{"formula": "YLiAsH", "sg": "P4/nmm", "xc": "HSE06", "theoretical direct gap Eg^dir [eV]": 1.15}
{"formula": "Bi2Sr5Se2S6", "sg": "P-3m1", "xc": "HSE06", "theoretical direct gap Eg^dir [eV]": 1.38}
{"formula": "orthorhombic Ca2Si", "xc": "HSE06", "theoretical direct gap Eg^dir [eV]": 0.71, "lab value": "band gap = 0.9 eV (298 K)"}
{"formula": "Mn3Se2S4", "sg": "P21/c", "xc": "HSE06", "theoretical direct gap Eg^dir [eV]": 1.92}
{"formula": "4H-SiC", "xc": "HSE06", "theoretical direct gap Eg^dir [eV]": 4.37, "lab value": "SiC (cubic, F-43m): smallest direct gap = 6.0 eV (300 K)"}
{"formula": "Y4Al4O11", "sg": "P1", "xc": "HSE06", "theoretical direct gap Eg^dir [eV]": 3.01}
{"formula": "PtSe", "sg": "P4_2/mmc", "xc": "HSE06", "theoretical direct gap Eg^dir [eV]": 1.26}
{"formula": "Fe3O8", "sg": "R-3m", "xc": "HSE06", "theoretical direct gap Eg^dir [eV]": 0.07, "D_calc [g/cm^3]": 4.13, "E_hull (compound itself excluded from the hull) [meV/atom]": 361}
{"formula": "Al2SeS2", "sg": "Cc", "xc": "r2SCAN+rVV10", "theoretical direct gap Eg^dir [eV]": 3.45}
{"formula": "ScBa3B9O18", "sg": "P6_3/m", "xc": "HSE06", "theoretical direct gap Eg^dir [eV]": 7.49}
{"formula": "KMnI3", "sg": "P21/c", "xc": "HSE06", "theoretical direct gap Eg^dir [eV]": 4.59, "theoretical band gap including spin-orbit coupling [eV]": 4.44, "D_calc [g/cm^3]": 3.21, "E_hull (compound itself excluded from the hull) [meV/atom]": 12}
{"formula": "Zn3Te2S", "sg": "P3m1", "xc": "HSE06", "theoretical direct gap Eg^dir [eV]": 1.37}
{"formula": "GdNaCl4", "sg": "P-1", "xc": "HSE06", "theoretical direct gap Eg^dir [eV]": 5.84}
{"formula": "MoCa3O6", "sg": "R-3", "xc": "HSE06", "theoretical direct gap Eg^dir [eV]": 4.02}
{"formula": "AgCu2SbS4", "sg": "I-42m", "xc": "HSE06", "theoretical direct gap Eg^dir [eV]": 0.71}
{"formula": "BeGeAs2", "sg": "I-42d", "xc": "HSE06", "theoretical direct gap Eg^dir [eV]": 1.71}